## silicon (Si), substitutional Au dopant neighboring a substitutional Al dopant, charge 0, spin 1, about C3v symmetry, nucleus: Si with 4 Si at 2.35 to 2.36 Å, 5.94 Å from the atom with the most spin, mean of 6 alike
r2SCAN on HSE06 geometries results
remark: the ground state is unsure; the isotropic part lacks core polarization
Fermi-contact hyperfine coupling a for silicon-29: -9.97 MHz
axial spin-dipolar term b of the ²⁹Si A-tensor (A∥ = a_iso + 2b): -2.21 MHz